Simulation summary

## tetragonal thallium lithium copper oxide (TlLi2CuO2) in #107
MACE-MPA-0 (machine-learned potential) results
lowest optical phonon at the zone centre (negative if imaginary): 12.88 cm⁻¹

## tetragonal ordered Zn0.25Cd0.75Se in #121, uniaxial strain ε = -0.8% along [110]
PBE+D3(BJ) results
lowest optical phonon at the zone centre (negative if imaginary): 30.09 cm⁻¹

## BiSbSeTe2, atomically thin sheet
PBEsol results
lowest optical phonon at the zone centre (negative if imaginary): 41.85 cm⁻¹

## monoclinic ordered In0.75Ga0.25N in #6, applied [010]–[100] shear of +3.6%
r2SCAN results
lowest optical phonon at the zone centre (negative if imaginary): 86.57 cm⁻¹

## NiAs-type ZrTe
r2SCAN results
lowest optical phonon at the zone centre (negative if imaginary): 126.0 cm⁻¹

## CdCl2, sheet
PBEsol results
lowest optical phonon at the zone centre (negative if imaginary): 125.7 cm⁻¹

## cubic intermetallic LiCuAl2 in #225
PET-OMAD-S (machine-learned potential) results
lowest optical phonon at the zone centre (negative if imaginary): 180.5 cm⁻¹

## monoclinic yttrium lutetium chloride (YLuCl6) in #5, uniaxial strain ε = -1% along [100]
PBE+D3(BJ) results
lowest optical phonon at the zone centre (negative if imaginary): 49.14 cm⁻¹

## tetragonal tantalum chromium nitride (TaCrN2) in #123
PET-OMat-S (machine-learned potential) results
lowest optical phonon at the zone centre (negative if imaginary): -113.7 cm⁻¹

## rhombohedral scandium cadmium indium oxide (ScCdInO4) in #160
SevenNet-0 (machine-learned potential) results
lowest optical phonon at the zone centre (negative if imaginary): 55.68 cm⁻¹

## trigonal Te, uniaxial strain ε = +2.4% along [0001]
rev-vdW-DF2 results
lowest optical phonon at the zone centre (negative if imaginary): 76.15 cm⁻¹

## trigonal magnesium tin arsenide (MgSnAs2) in #156
revPBE results
lowest optical phonon at the zone centre (negative if imaginary): 55.25 cm⁻¹

## tetragonal hafnium zirconium titanium selenide (HfZr2TiSe8) in #115
SevenNet-0 (machine-learned potential) results
lowest optical phonon at the zone centre (negative if imaginary): 30.10 cm⁻¹

## hexagonal WSeTe in #186, ε_biax = +1.5% in the (0001) plane, all other strains zero
PBE+D3(BJ) results
lowest optical phonon at the zone centre (negative if imaginary): 25.52 cm⁻¹

## hexagonal BN in #187, biaxially strained by +3% in the (0001) plane
GFN1-xTB (tight binding) results
lowest optical phonon at the zone centre (negative if imaginary): 12.66 cm⁻¹

## monoclinic Al4Te2SeS in #8
PET-OMAD-S (machine-learned potential) results
lowest optical phonon at the zone centre (negative if imaginary): -119.2 cm⁻¹